Computed values

[r2SCAN on r2SCAN+rVV10 geometries] amorphous hydrogenated silicon-rich nitride (SiN:H) with 13 atomic percent hydrogen (simulation cell Si52N56H16), reaction Si-H + H2O → Si-OH + H2 of one molecule with one Si-H bond, at one 1.49 Å bond picked as typical, with the attacked Si bonded to 1 H, 1 N and 2 Si, and the leaving H to 1 Si (remark: not checked against measurements; the glass is a bond-switching model): energy of the unreacted molecule adjacent to the bond vs. the isolated molecule and guest-free glass = -0.52 eV
[r2SCAN on r2SCAN+rVV10 geometries] hydrogenated amorphous silicon carbonitride (a-SiCN:H, 21 at.% H, Si46N32C26H28 cell), reaction Si-H + H2O → Si-OH + H2 of one molecule with one Si-H bond, attack at Si with 1 H, 1 N and 2 C nearest neighbors, breaking a typical 1.49 Å bond to H, itself attached to 1 Si (remark: not checked against measurements; the glass is a bond-switching model; other bonds change too; this glass's gap and easiest reactions may be those of defects): energy of the unreacted molecule adjacent to the bond vs. the isolated molecule and guest-free glass = -0.18 eV
[r2SCAN+rVV10] P-doped amorphous SiO2 (PSG) with eight Si atoms for every P atom (simulation cell Si32P4O74), reaction Si-O + NH3 → Si-NH2 + H-O of one molecule with one Si-O bond, single typical site: bond length 1.6 Å, Si under attack with 4 O neighbors, departing O with 2 Si neighbors and a bond angle of 161° (remark: not checked against measurements; the glass is a bond-switching model): energy of the unreacted molecule adjacent to the bond vs. the isolated molecule and guest-free glass = -0.44 eV
[r2SCAN on r2SCAN+rVV10 geometries] ZrSiO4 (amorphous), reaction Zr-O + H2O → Zr-OH + H-O of one molecule with one Zr-O bond, local environment of one typical 1.99 Å bond: 8 O around the attacked Zr, 1 Si and 1 Zr on the leaving O, whose remaining bond makes 160° with that bond (remark: not checked against measurements; a learned potential made the glass; other bonds change too; the search is unsure in glasses with a metal): energy of the unreacted molecule adjacent to the bond vs. the isolated molecule and guest-free glass = -0.74 eV